r2SCAN+rVV10 gives TlReOBr4 (C2/m) a minimum Re–O interatomic distance of 1.88 angstrom, a minimum Re–Br interatomic distance of 2.50 angstrom and a minimum Tl–Br interatomic distance of 3.29 angstrom.
r²SCAN predicts that devitrite (Ca3Na2Si6O16) has a minimum Si–O interatomic distance of 1.58 angstrom, a minimum Na–O interatomic distance of 2.24 angstrom and a minimum Ca–O interatomic distance of 2.27 angstrom.
r²SCAN predicts that Ga2CrTa6 (#189) has a minimum Ta–Cr interatomic distance of 2.49 angstrom and a minimum Ta–Ga interatomic distance of 2.76 angstrom.
r²SCAN predicts that GaMn (#141) has a minimum Mn–Ga interatomic distance of 2.58 angstrom.
r²SCAN gives PtRh2B2 (#9) a closest B–B contact distance of 1.99 angstrom, a minimum Rh–B interatomic distance of 2.10 angstrom and a minimum Pt–B interatomic distance of 2.17 angstrom.
r2SCAN+U+rVV10 predicts that CoSnF6·6H2O (P-1) has a minimum O–H interatomic distance of 0.97 angstrom, a minimum H–F interatomic distance of 1.72 angstrom, a minimum Sn–F interatomic distance of 1.97 angstrom and a minimum Co–O interatomic distance of 2.07 angstrom.
r²SCAN predicts that In4Pd2Ir (#139) has a minimum Ir–In interatomic distance of 2.79 angstrom and a minimum Pd–In interatomic distance of 2.79 angstrom.
r²SCAN gives InLa3 (#194) a closest La–La contact distance of 3.38 angstrom and a minimum La–In interatomic distance of 3.44 angstrom.
r²SCAN predicts that PbWO6Se (#2) has a minimum Se–O interatomic distance of 1.70 angstrom, a minimum W–O interatomic distance of 1.73 angstrom and a minimum Pb–O interatomic distance of 2.46 angstrom.
r2SCAN+rVV10 predicts that PtRbCsTe2 (#44) has a minimum Pt–Te interatomic distance of 2.66 angstrom, a minimum Rb–Te interatomic distance of 3.67 angstrom and a minimum Cs–Te interatomic distance of 3.73 angstrom.
r2SCAN+U predicts that Ni2BiO4 (#227) has a minimum Ni–O interatomic distance of 2.07 angstrom and a minimum Bi–O interatomic distance of 2.13 angstrom.
r2SCAN+rVV10 predicts that C10H12FNO3 (P21) has a minimum H–O interatomic distance of 0.99 angstrom, a minimum H–N interatomic distance of 1.02 angstrom, a minimum C–H interatomic distance of 1.08 angstrom, a minimum C–O interatomic distance of 1.26 angstrom, a minimum C–F interatomic distance of 1.35 angstrom and a closest C–C contact distance of 1.38 angstrom.
r²SCAN predicts that NbInF6 (#166) has a minimum Nb–F interatomic distance of 1.91 angstrom and a minimum In–F interatomic distance of 2.91 angstrom.
r2SCAN+rVV10 gives ZrBa2S4 (#62) a minimum Zr–S interatomic distance of 2.37 angstrom and a minimum Ba–S interatomic distance of 3.07 angstrom.
r2SCAN+rVV10 gives C12H21N2NaS (P-1) a minimum C–H interatomic distance of 1.08 angstrom, a closest C–C contact distance of 1.39 angstrom, a minimum C–N interatomic distance of 1.46 angstrom, a minimum C–S interatomic distance of 1.76 angstrom and a minimum Na–N interatomic distance of 2.52 angstrom.
r²SCAN predicts that Na3EuP2O8 (#12) has a minimum P–O interatomic distance of 1.53 angstrom, a minimum Na–O interatomic distance of 2.25 angstrom and a minimum Eu–O interatomic distance of 2.37 angstrom.